Computed values

Within PBE, PbCd4Se5 in Imm2 (+0.75% biaxial strain in the (010) plane) is found to have a harmonic mean of the directional hole effective masses of 2.040 m0, a strain energy of 0.408 meV/atom and a half-trace of the in-plane stress tensor (compression negative) of 0.366 GPa.
SrMg2CaH8 in P-3m1, no. 164 was studied in LDA (remark: doubtful), where its harmonic mean of the directional hole effective masses equals 1.415 m0.
NaBiZr2O6 in R3, no. 146 (at 4 GPa) was studied in LDA, where its harmonic mean of the directional hole effective masses equals 2.607 m0.
InAl2P2As in P3m1, no. 156 (+2.25% shear strain between [1-100] and [11-20]) was studied in LDA, where its harmonic mean of the directional hole effective masses equals 0.218 m0, its strain energy equals 1.555 meV/atom and its shear stress equals 0.991 GPa.
As2Sn2O7 in Fd-3m, no. 227 was studied in r²SCAN, where its harmonic mean of the directional hole effective masses equals 2.977 m0.
Within PBEsol+D3, Janus SnSSe in P3m1, no. 156 (+1.2% uniaxial strain along [11-20]) is found to have a harmonic mean of the directional hole effective masses of 0.569 m0, a strain energy of 1.049 meV/atom and an axial stress under uniaxial loading (tensile positive) of 1.169 GPa.
Within PBE, LuYAl2O6 in P4/mmm, no. 123 is found to have a harmonic mean of the directional hole effective masses of 0.756 m0.
Within PW91, CaB2PtO6 in R-3, no. 148 (+1.5% biaxial strain in the (10-10) plane) (remark: doubtful) is found to have a harmonic mean of the directional hole effective masses of 2.331 m0.
Within LDA, SrCaTi2O6 in P4mm, no. 99 is found to have a harmonic mean of the directional hole effective masses of 1.370 m0.
Within LDA, In3GaP4 in Amm2 is found to have a harmonic mean of the directional hole effective masses of 0.127 m0.
Within PBEsol, Mg3Cd2O5 in Immm, no. 71 (+2% biaxial strain in the (001) plane) is found to have a harmonic mean of the directional hole effective masses of 1.634 m0, a strain energy of 7.059 meV/atom and a half-trace of the in-plane stress tensor (compression negative) of 5.098 GPa.
Within r²SCAN, LiH2N in P42/ncm, no. 138 is found to have a harmonic mean of the directional hole effective masses of 1.572 m0.
Within GFN1-xTB (tight binding), SiC in P63/mmc, no. 194 (remark: doubtful) is found to have a harmonic mean of the directional hole effective masses of 1.696 m0. Measurements on SiC (phase not stated) find a hole mass of 1 m_e (mean value).
Within PBE+D3, CsPbI3 in I4/mcm, no. 140 is found to have a harmonic mean of the directional hole effective masses of 0.198 m0.
Within PBE, BaSrTi2O6 in Fm-3m, no. 225 (+1.5% shear strain between [110] and [001]) (remark: doubtful) is found to have a harmonic mean of the directional hole effective masses of 1.204 m0.
MgZnSi2O6 in R3, no. 146 was studied in PBEsol, where its harmonic mean of the directional hole effective masses equals 2.195 m0, its arithmetic mean of the Voigt and Reuss shear moduli equals 101.0 GPa, its E_Hill equals 259.2 GPa, its elastic stiffness coefficient c11 equals 431.9 GPa and its elastic stiffness coefficient c12 equals 152.6 GPa.